Calculated properties

Compound	System	Method	Remark	Result
amorphous SiO2 with 4.1 F per nm²	ligand transfer F* + SnCl4 → Cl* + SnFCl3, which hands Cl to a top Si atom (originally bonded to 3 O and 1 F), 1.45 nm² cell	rev-vdW-DF2//r2SCAN+rVV10	not checked against measurements; one patch of a glass that a learned potential made; the surface is metastable, as it has a lower form	energy of adsorption before the reaction step (negative if bound) -0.49 eV; E_rxn, isolated reactants to isolated products 0.85 eV; reaction energy with products still adsorbed, relative to the separated reactants 0.75 eV; desorption energy of the gaseous reaction product 0.11 eV
orthorhombic antipolar Hf0.5Zr0.5O2 (space group No. 61, Pbca) containing barium on 6.25% of its cation sites and charge-balancing oxygen vacancies on 3.12% of its O sites	in-plane cell vectors of the polar phase's (001) plane scaled by +2% biaxial strain, own orientation of lowest energy, one special quasi-random Hf15Zr15Ba2O62 cell	r2SCAN+rVV10	-	cell volume per cation 34.37 Å³; mean in-plane stress (tensile positive) 4.4 GPa